r2SCAN meta-GGA run on Si at the Al Σ3 (112)[1-10] symmetric tilt GB (fcc), Al substitutional site, 1.1 Å off the boundary plane, 1 solute/0.78 nm² (remark: this method missed its lab check) finished: solute binding energy relative to a substitutional site in bulk Al, negative if bound = -0.06 eV